{"formula": "tetragonal AgAl3La12", "sg": "P4/mmm, tetragonal", "case": "neutral La vacancy (site 2 of 5), 32-atom cell, from the pure elements", "xc": "r2SCAN+rVV10+SOC", "remark": "doubtful: it includes the strain energy of another functional's geometry", "formation enthalpy [eV]": 1.40}
{"formula": "trigonal C6Cr3Mo2W", "sg": "P3m1, trigonal", "case": "neutral C vacancy (site 2 of 6), 48-atom cell, from the pure elements", "xc": "PET-OMAD-S (machine-learned potential)", "formation enthalpy [eV]": 1.79}
{"formula": "Zr4As3", "sg": "I-43d", "case": "neutral Zr interstitial, 28-atom cell, Zr-rich", "xc": "PET-MAD-S 1.6 (machine-learned potential)", "formation enthalpy [eV]": 5.08}
{"formula": "La8AsP3Te4", "sg": "R-3m", "case": "neutral As-on-Te antisite (site 2 of 2), 32-atom cell, from the pure elements", "xc": "DFT (r2SCAN)", "formation enthalpy [eV]": 0.41}
{"formula": "rhombohedral CoGe2Sr", "sg": "R-3m, rhombohedral", "case": "neutral Sr vacancy, 32-atom cell, from the pure elements", "xc": "r2SCAN+rVV10", "remark": "doubtful: it includes the strain energy of another functional's geometry", "formation enthalpy [eV]": 3.07}
{"formula": "tetragonal CuGa2MnRh2Ti2", "sg": "P-4m2, tetragonal", "case": "neutral Mn on the Rh site (8-fold site), 32-atom cell, from the pure elements", "xc": "DFT (PBEsol)", "formation enthalpy [eV]": 1.08}
{"formula": "monoclinic tungsten tetrachloride", "sg": "C2/m, monoclinic", "case": "neutral W vacancy, 40-atom cell, Cl-rich", "xc": "PET-OMat-S (machine-learned potential)", "remark": "doubtful: it includes the strain energy of another functional's geometry", "formation enthalpy [eV]": -1.65}
{"formula": "trigonal AlIn5N3P3", "sg": "P3m1, trigonal", "case": "neutral F interstitial, 36-atom cell, from the pure elements", "xc": "DFT (r2SCAN)", "formation enthalpy [eV]": -2.04}